Calculated properties

Within PBE0@PBE, SnSiO4 (space group P2_1/c, monoclinic) is found to have a computed direct band gap of 4.718 eV. Within hybrid DFT (HSE06), GeSb2S2Te2 (space group R3m, rhombohedral) (under biaxial strain of +3% in the (0001) plane, other dimensions fixed) is found to have a computed direct band gap of 0.816 eV. Sc2InAlO6 (space group P-6m2) (at 16 GPa) was studied in DFT (r2SCAN), where its computed direct band gap equals 3.961 eV. AlGaAs2 (space group P-4m2, tetragonal) (lattice fixed to that of AlGaP2) was studied in GW (G₀W₀@PBE), where its computed direct band gap equals 1.919 eV.